Simulation summary

Formula	Symmetry	System	Method	Remark	Result
BPrS3	Pna21	-	hybrid DFT (HSE06)	-	ε∞ 5.80; optical index n 2.41; linear birefringence 0.111; reflectance in the transparent region below the gap 0.171; high-frequency polarizability α∞ 15.3 Å³ per formula unit
GaMg2N4Sb	Pmn21	-	DFT (r2SCAN)	-	elastic stiffness constant C11 279 GPa; elastic stiffness constant C12 90.9 GPa; elastic stiffness constant C13 73.6 GPa; elastic stiffness constant C22 256 GPa; elastic stiffness constant C23 89.8 GPa; elastic stiffness constant C33 250 GPa
Sb4Se3	R-3m	-	r2SCAN+rVV10	-	mean force-constant self-term for Sb 90 N/m; mean force-constant self-term for Se 62 N/m
YbCuBi	P63mc	holes	r2SCAN+SOC	The undoped crystal's own electrons and holes change the coefficient by 10 μV/K or more up to 10²¹ per cm³ at 300 K, up to 10²¹ at 600 K and up to 10²¹ at 900 K, and the second set's often at heavier doping and lower temperature too. Those values, of which some even have their sign reversed, hang on the overlap, and on giving electrons and holes the same relaxation time. r2SCAN can close a real gap. HSE06 gives these bands no gap	Seebeck coefficient S at T = 600 K and doping concentration 1e+18 cm⁻³ -70 μV K⁻¹; Seebeck coefficient S at T = 600 K and doping concentration 1e+19 cm⁻³ -70 μV K⁻¹; Seebeck coefficient S at T = 600 K and doping concentration 1e+20 cm⁻³ -71 μV K⁻¹; Seebeck coefficient S at T = 600 K and doping concentration 1e+21 cm⁻³ -77 μV K⁻¹